wurtzite indium(III) phosphide, mercury substitutional on indium, 1-in-24 replacement / r2SCAN+SOC (remark: doubtful: it includes the strain energy of another functional's geometry) / energy of substitution: 1.7 eV
Rb2ZnGe [Cmcm] / DFT-r2SCAN / average volume per atom: 35 A^3/atom
Cs₂SeF₄Cl₂(101) surface [I4/m, #87], 17.4-Å-thick slab / HISS+SOC / calculated E_g (direct): 4.353 eV
2H-silicon carbide [P6₃mc, #186], lithium substitutional on silicon, 1-in-36 replacement / DFT-HSE06 (remark: doubtful: the moment doesn't fit the electron count, so bands are partly filled on this k-mesh) / calculated widest gap in the density of states around E_F: 2.002 eV / calculated electronic gap between occupied and empty levels: 0.000 eV / M_tot per cell: 1.5 Bohr magnetons / largest single-site spin moment (m_max): 0.316 Bohr magnetons; vs expt.: undoped SiC (2H, P63mc): band gap 3.2 eV